Calculated properties

crystal; space group; system; functional; result
TiMoN₂; P4/mmm; -; DFT (r2SCAN); theoretical band gap 0.0 eV
hcp Ta; P6₃/mmc; -; TPSS; "density of states within about 0.2 eV of the Fermi level 1.279 states/eV per atom; mean Fermi velocity 4.851 10⁵ m/s"
NiPt₂Cu₄; R3m; -; DFT (LDA); "density of states within about 0.2 eV of the Fermi level 0.800 states/eV per atom; spin polarisation near the Fermi level -32.65 %; largest spin moment on one atom 0.495 μB"
Ag₂Zn₂AlGaSe₆; P1; -; hybrid DFT (HSE06); formation energy -0.7 eV per atom
Y₅NiSe₄; I4/m; +2.4% (001) biaxial strain; HISS; "density of states within about 0.2 eV of the Fermi level 0.581 states/eV per atom; energy relative to the unstrained cell 12.68 meV/atom; mean in-plane stress, positive in tension 3.211 GPa"
Sb₂CrO₂S₃; I4/mmm; AFM, alternating (110) planes; DFT (r2SCAN); theoretical band gap 0.0 eV
Mg₂Hg₂ZnTe₅; I-4m2; -1% (001) biaxial strain; DFT (r2SCAN); volume 33 Å³ per atom
C₁₈H₁₄O₂Se₂; P-1; -; sX-LDA; theoretical band gap 0.8 eV